Calculated properties

r2SCAN gives intermetallic Zn$_7$Al (space group Fm$\bar{3}$m, no. 225) a formation energy from the elements of 0.0 eV atom⁻¹.
r2SCAN predicts that intermetallic HfPt$_9$Sn$_2$ (space group P4/mmm, no. 123) has a formation energy from the elements of -0.7 eV atom⁻¹.
r2SCAN+U predicts that BaCaFeF7 (space group P21/c) has a formation energy from the elements of -3.6 eV atom⁻¹.
r2SCAN+rVV10 predicts that C$_{15}$H$_{13}$NO$_5$S (space group P$\bar{1}$, no. 2) has a formation energy from the elements of -0.2 eV atom⁻¹.
r2SCAN gives Co2Ir (space group Cm) a formation energy from the elements of 0.0 eV atom⁻¹.
r2SCAN predicts that BaPdGeSi2 (space group I4mm) has a formation energy from the elements of -0.5 eV atom⁻¹.
r2SCAN predicts that intermetallic Co$_3$Ni$_3$Ir (space group P6$_3$/m, no. 176) has a formation energy from the elements of 0.0 eV atom⁻¹.
r2SCAN gives intermetallic Sc$_2$Zr$_3$Ni$_2$ (space group C2/m, no. 12) a formation energy from the elements of -0.2 eV atom⁻¹.
r2SCAN+rVV10 gives Cs$_2$AgYCl$_6$ (cesium silver yttrium chloride) (space group Fm$\bar{3}$m, no. 225) a formation energy from the elements of -2.2 eV atom⁻¹.
r2SCAN predicts that Hf2RhSi2 (space group P4/mbm) has a formation energy from the elements of -1.0 eV atom⁻¹.
r2SCAN gives Ca2Pd3Au4 (space group Fmmm) a formation energy from the elements of -0.6 eV atom⁻¹.
r2SCAN predicts that intermetallic Ca$_2$Zn$_6$Sn$_3$ (space group P$\bar{6}$2m, no. 189) has a formation energy from the elements of -0.3 eV atom⁻¹.
r2SCAN gives K2ZrTiO5 (space group Cmc21) a formation energy from the elements of -3.0 eV atom⁻¹.
r2SCAN+U gives CuCrF6 (space group P-1) a formation energy from the elements of -2.4 eV atom⁻¹.
r2SCAN+rVV10 predicts that Cu$_2$InTe$_3$ (copper indium telluride) (space group Cc, no. 9) has a formation energy from the elements of -0.2 eV atom⁻¹.
r2SCAN gives intermetallic La$_4$Y$_5$ (space group I4/mmm, no. 139) a formation energy from the elements of 0.0 eV atom⁻¹.
r2SCAN gives SrAl$_2$As$_2$ (strontium aluminum arsenide) (space group P2/m, no. 10) a formation energy from the elements of -0.8 eV atom⁻¹.
r2SCAN predicts that Ce2PuSb2N2 (space group C2/m) has a formation energy from the elements of -1.4 eV atom⁻¹.
r2SCAN+rVV10 gives Sn$_3$Te$_4$ (tin telluride) (space group C2/m, no. 12) a formation energy from the elements of -0.3 eV atom⁻¹.
r2SCAN predicts that intermetallic Pt$_{13}$Zn$_3$ (space group Amm2, no. 38) has a formation energy from the elements of -0.3 eV atom⁻¹.
r2SCAN predicts that TmCuS$_2$ (thulium copper sulfide) (space group Pnma, no. 62) has a formation energy from the elements of -1.6 eV atom⁻¹.
r2SCAN+U+rVV10 predicts that RbMgVI$_6$ (rubidium magnesium vanadium iodide) (space group C2, no. 5) has a formation energy from the elements of -1.0 eV atom⁻¹.
r2SCAN predicts that Na$_3$Nd$_2$YS$_6$ (sodium neodymium yttrium sulfide) (space group C2/m, no. 12) has a formation energy from the elements of -2.1 eV atom⁻¹.
r2SCAN predicts that Ca2IrGa2 (space group C2/m) has a formation energy from the elements of -0.6 eV atom⁻¹.
r2SCAN gives Ba2Be2PuO6 (space group R-3m) a formation energy from the elements of -3.1 eV atom⁻¹.
r2SCAN predicts that Ba$_2$SrMoO$_6$ (barium strontium molybdenum oxide) (space group P2$_1$/c, no. 14) has a formation energy from the elements of -2.9 eV atom⁻¹.
r2SCAN predicts that La2Pd4ZnP3 (space group P-4m2) has a formation energy from the elements of -1.0 eV atom⁻¹.
r2SCAN gives Pd$_5$Te$_2$ (palladium telluride) (space group C2/c, no. 15) a formation energy from the elements of -0.3 eV atom⁻¹.
r2SCAN predicts that Sc$_2$SbP (space group R$\bar{3}$m, no. 166) has a formation energy from the elements of -1.4 eV atom⁻¹.
r2SCAN+U+rVV10 gives Tl3CuMn2Cl8 (space group P-3m1) a formation energy from the elements of -1.2 eV atom⁻¹.
r2SCAN gives rock salt TmN a formation energy from the elements of -2.1 eV atom⁻¹. When it is measured, the formation enthalpy is -334 kJ/mol (rock salt).
r2SCAN+U predicts that BaLa$_2$Co$_3$O$_9$ (barium lanthanum cobalt oxide) (space group Cm, no. 8) has a formation energy from the elements of -2.3 eV atom⁻¹.